{"compound": "PtCo3GeS2", "space_group": "R-3m", "system": "on the lattice of PtCo3SnS2", "method": "DFT-LDA", "net magnetic moment [μB/atom]": 0.4}
{"compound": "CoCd3O4", "space_group": "#6", "method": "DFT (PBEsol)", "net magnetic moment [μB/atom]": 0.0}
{"compound": "WMo3O8", "space_group": "#148", "method": "LAK", "net magnetic moment [μB/atom]": 0.7}
{"compound": "Re3Mn3In2C2", "space_group": "Pmmm", "method": "r2SCAN meta-GGA", "remark": "not the ground state", "net magnetic moment [μB/atom]": 0.9}